[HSE06] Ba0.5Sr0.5MoO4 (I41/a), random alloy: gaps to the conduction edge at other points (near k = (0.38, 0.36, 1)) = 5.59 eV
[HSE06] Mo(Se0.625S0.375)2 (P6_3/mmc), randomly substituted solid solution: gaps to the conduction edge at other points (K) = 1.53 eV
[HSE06] (Bi0.896Sb0.104)2S3 (Pnma), randomly substituted solid solution: gaps to the conduction edge at other points (near k = (0, 0.26, 0)) = 2.08 eV, gaps to the conduction edge at other points (zone-boundary point k = (0, 0, 0.5)) = 2.08 eV
[HSE06] (Sb0.25Bi0.75)2Se3 (Pnma), randomly substituted solid solution: gaps to the conduction edge at other points (near k = (0, 0.14, 0)) = 1.57 eV, gaps to the conduction edge at other points (near k = (0.27, 0.29, 0)) = 1.60 eV, gaps to the conduction edge at other points (zone-boundary point k = (0.5, 0, 0)) = 1.81 eV